Crystal & System & Functional & Remark & Charge on the Se atom from Hirshfeld population analysis (HPA) [e] & Spin population (Hirshfeld) of the selenium atom \\
\hline
gaseous SeMe(NHtBu)⁻ & doublet, in loosely held pieces, anion of: (tert-butylamido)(methyl)selenium & ωB97X-D3(BJ) & the ion is at best metastable & -0.61 & 0.00 \\